DFT results

adsorbate-free Ir(111), surface Ir atom (bonded to 9 Ir, and to C of the adsorbate; 0.1 Å above the adsorbate-free surface's top heavy atom) beside the adsorbed product of the step AlMe2(OiPr) → AlMe(OiPr)* + Me*, adsorbed at a surface density of 0.98 × 10¹⁴ per cm² / r2SCAN ΔSCF on r2SCAN+rVV10 geometries (remark: its lab check passed, but had no case like this; the product may have lower forms) / BE(Ir 4f7/2) relative to the Fermi edge with single-line experimental calibration 60.50 eV / Ir 4f7/2 binding energy shift relative to the substrate peak -0.31 eV / ΔBE_initial(Ir 4f7/2) vs. substrate peak -0.42 eV / final-state (screening) contribution to the Ir 4f7/2 binding energy shift from the substrate line 0.11 eV